interstitial Cu atom in fluorinated silicate glass (SiOF) containing 7% F, most stable site in each amorphous cell, cell-averaged by HSE06 on r²SCAN geometries (remark: not checked against measurements; the glass is a bond-switching model) -> (2+/+) thermodynamic transition level above the valence band edge 0.95 eV, (+/−) thermodynamic transition level above the valence band edge 5.56 eV
α-quartz silica, Ag_Si, charge 0, spin 1/2, about C2 symmetry, nucleus: Si with 4 O at 1.61 to 1.65 Å, 1.65 Å from the atom with the most spin, mean of 2 alike by PBEsol on HSE06 geometries (remark: HSE06, which gave the structure, may spread the hole too far; the isotropic part lacks core polarization) -> ²⁹Si isotropic hyperfine coupling constant 14.2 MHz, anisotropic ²⁹Si hyperfine constant b (A∥ = a + 2b) -1.29 MHz
β-Si3N4(0001) surface with 6.0 NH2 and 6.0 NH groups per nm², F atom (in F5H5HfN3W; bonded to W; accepting an H bond from N; one of 3 alike) of the adsorbed product of the step Hf-N-H* + WF6 → Hf-N-WF5* + HF (earlier: HfCl4 binds at N-H and loses Cl as HCl, then NH3 replaces the grafted group's Cl with NH2, releasing HCl (three times)), 0.67 nm⁻² coverage by r²SCAN+rVV10 (remark: the product may have lower forms) -> d(F–W) 1.89 Å, H-bond distance as acceptor, measured to the H on the donor N 1.95 Å, vertical offset Δz from the highest non-H atom of the pre-adsorption surface 3.7 Å
cubic silver (Ag) [Fm-3m], freestanding 0.47 nm (111) film, 2 ML thick by PBEsol on rescaled r²SCAN geometries (remark: not checked against measurements) -> energy ΔE above the bulk crystalline phase (T = 0 K) 0.442 eV atom⁻¹, effective surface energy γ_eff at 0 K (excess energy per nominal area) 0.99 J/m2
vacancy-compensated Nd-doped Pca2₁ HfO2, Nd on 18.8% of cation sites and vacancies on 4.69% of O sites, at zero stress, single quasirandom Hf26Nd6O61 supercell without domain walls, tensor axes: 1 long axis, 3 along P (P = 0 in fluorite) by DFT-PBEsol (remark: not checked against measurements; the polar phase is strongly distorted) -> elastic modulus C44 73 GPa, elastic modulus C55 66 GPa, elastic modulus C66 86 GPa
SiMe3(NMe2) adsorbed on hydroxylated bixbyite Y2O3(111), with 3.1 bridging OH per nm², coverage 0.52 per nm², intact by rev-vdW-DF2//r²SCAN+rVV10 (remark: not checked against measurements) -> adsorption energy E_ads (negative = exothermic) -0.77 eV
amorphous Ta2O5 with 4.7×10¹⁴ OH/cm², reaction [C2H3O2]H* + Ru(EtCp)2 → [C2H3O2]Ru(EtCp)* + EtCpH (Ru(EtCp)2 = bis(ethylcyclopentadienyl)ruthenium) at a full inhibitor layer of acetic acid (bound by AcOH + OH* → C2H3O2* + H2O; 3.9 per nm²), less one molecule per cell,, in-plane cell area 1.27 nm², pressure of the gas 10 Pa by transition-state theory on optB88-vdW//r²SCAN+rVV10 (remark: not checked against measurements; from a constrained structure, not a true saddle; one patch of a glass that a learned potential made; the slab has a lower form; with estimated vibrations) -> log10 of the net rate per site in s⁻¹ at 150 °C, ignoring competing reactions -15.3, log10 of the net rate per site in s⁻¹ at 250 °C, ignoring competing reactions -10.1, log10 of the net rate per site in s⁻¹ at 350 °C, ignoring competing reactions -7.9
amorphous HfO2 with 6.7×10¹⁴ OH/cm², reaction O-H* + HfCp2Me2 → O-Hf(C5H5)2Me* + CH4 (HfCp2Me2 = bis(cyclopentadienyl)dimethylhafnium) at a full inhibitor layer of (dimethylamino)trimethylsilane (bound by SiMe3(NMe2) + H* → SiC3H9* + C2H7N; 2.5 per nm²), less one molecule per cell,, surface cell area 1.19 nm² by HSE06-D3(BJ)//r²SCAN+rVV10 (remark: not checked against measurements; one patch of a glass that a learned potential made) -> apparent activation energy relative to the separated reactants -0.01 eV, barrier height measured from the adsorbed state 1.27 eV, change in transition-state energy on inhibition, inhibited minus uninhibited, most favourable site on each surface 0.47 eV, ΔE_rxn (separated reactants → adsorbed products) -1.89 eV, ΔEr for non-interacting reactants going to non-interacting products -2.17 eV
free pair of neutral neon and barium atoms, zero of energy at infinitely separated atoms, lowest electronic state obtained by scalar-relativistic LDA (remark: not checked against measurements) -> interaction energy at a separation of 0.2 Å 9799.2 eV, interaction energy at a separation of 0.25 Å 6029.6 eV, interaction energy at a separation of 0.3 Å 3999.7 eV, interaction energy at a separation of 0.4 Å 1969.1 eV, interaction energy at a separation of 0.45 Å 1420.7 eV, interaction energy at a separation of 0.5 Å 1049.5 eV
gas-phase reaction NiCl2(NCMe) → NiCl2 + MeCN, NCMe: acetonitrile by ωB97M-V//PBE0-D3(BJ) (remark: this method missed its lab check) -> bond dissociation enthalpy, ΔH_298 86.2 kJ/mol, ΔrG (298 K, 1 bar) 56 kJ/mol, ΔrG (500 K, 1 bar) 34 kJ/mol, ΔrG (700 K, 1 bar) 12 kJ/mol
appearance of F⁺ from gaseous GeFCl2 under electron impact (co-products: GeCl2 + 2 e⁻) by r²SCAN-D4//ωB97X-D3(BJ) (remark: not checked against measurements) -> thermodynamic energy threshold E_thr at 0 K 20.86 eV
gaseous NbS2⁻, triplet, anion of: niobium disulfide by ωB97X-D3(BJ) -> Hirshfeld charge q(Nb) 0.18 e, Hirshfeld (stockholder) charge of each S atom -0.59 e, Hirshfeld ρs(Nb) 1.99, Hirshfeld atomic spin population of each S 0.01